Calculated properties

AsGaMg in C2, (001)-oriented surface, thickness t = 7.5 Å by rVV10 → electronic density of states near the Fermi level (within about 0.2 eV) 0.080 states/eV per atom